{"formula": "a shorted capacitor of polar (Pca21) Hf0.5Zr0.5O2 (001) between W(111) electrodes", "case": "8 cation planes thick, ordered alloy, bcc W strained to fit the film, abrupt single-domain model, polarization counted from cubic fluorite", "xc": "r2SCAN+rVV10", "remark": "not checked against measurements", "bulk ⟨Δz⟩ (mean out-of-plane polar cation–anion offset) [Å]": 0.29}
{"formula": "(0001)-oriented wurtzite-type Al0.67Sc0.33N between Hf(0001) electrodes at zero bias", "case": "single-domain film 8 cation planes thick, less abundant cation ordered in zigzag chains, hexagonal close-packed hafnium strained to match the film", "xc": "r2SCAN+rVV10", "remark": "not checked against measurements", "bulk ⟨Δz⟩ (mean out-of-plane polar cation–anion offset) [Å]": 0.50}
{"formula": "shorted ferroelectric capacitor of (001)-oriented HfO2 (space group Pca2_1) with SrO-terminated SrVO3(001) electrodes", "case": "8 cation planes thick, cubic perovskite SrVO3 strained to fit the film, abrupt single-domain model, polarization counted from cubic fluorite", "xc": "r2SCAN+rVV10", "remark": "not checked against measurements", "bulk ⟨Δz⟩ (mean out-of-plane polar cation–anion offset) [Å]": 0.29}
{"formula": "a shorted capacitor of polar (Pca21) HfO2 (001) between O-ended RuO2(100) electrodes", "case": "8 cation planes thick, rutile RuO2 strained to fit the film, abrupt single-domain model, polarization counted from cubic fluorite", "xc": "r2SCAN+rVV10", "remark": "not checked against measurements", "bulk ⟨Δz⟩ (mean out-of-plane polar cation–anion offset) [Å]": 0.29}